First-principles data

TiN(111) with a complete O monolayer at the would-be N positions and 1/3 ML of H bound to O, surface O atom (bonded to 3 Ti, and to In of the adsorbate; level with the adsorbate-free surface's top heavy atom) beside intact adsorbed InMe3, coverage 1.08 per nm²
functional: r²SCAN+rVV10
remark: an idealized termination
shortest O-Ti bond distance: 2.02 Å
length of the longest oxygen–titanium bond: 2.03 Å
surface–adsorbate O–In bond length: 2.34 Å